Q: What does r²SCAN+rVV10 give for the band of the antisymmetric Zn-F stretch of F bonded to two Zn (mixed with the antisymmetric Zn-O stretch of O bonded to four Zn; the lower in wavenumber of 2 such; 4 modes per cell) on fluorinated wurtzite ZnO(10-10), with 11.9 F per nm² (1.3 nm² cell) (remark: less sure, as it couples to atoms that were held)?
A: The share of the named motion in the band is 29 %.

Task: estimate the r²SCAN+rVV10 result for the band of the Si-O stretch of OH bonded to Hf and Si (mixed with the motion of the slab's own bonds; one mode per cell) at the reacting site before the step O-HfCl3* + H2O → O-HfCl2(OH)* + HCl (earlier: HfCl4 binds at O-H and loses Cl as HCl) on α-cristobalite SiO2(101) slab bearing 4.9 single silanols (≡Si-OH) per square nanometer of surface (simulation cell of 1.6 nm²) (remark: less sure, as it couples to atoms that were held).
Answer: share of the named motion in the band 65 %

Task: estimate the r²SCAN+rVV10 result for the band of the torsion of SiH bonded to Si (mixed with the bend of H bonded to two Si; one mode per cell) at the reacting site after the step SiH2CH3* → SiH* + CH4(g) (at two bonded surface atoms (Si-SiH2CH3 and Si-H)) on (110)-oriented silicon with hydrogen surface termination outside the reaction site (simulation cell of 1.3 nm²) (remark: the product may have lower forms).
Answer: share of the named motion in the band 46 %

Q: What does r²SCAN+rVV10 give for the band of the twist of NH2 bonded to two Hf (mixed with the wag of NH2 bonded to two Hf; 4 modes per cell) on aminated monoclinic HfO2(001), with 3.8 bridging NH2 and 3.8 bridging OH per nm² (simulation cell of 1.1 nm²)?
A: The share of the named motion in the band is 65 %.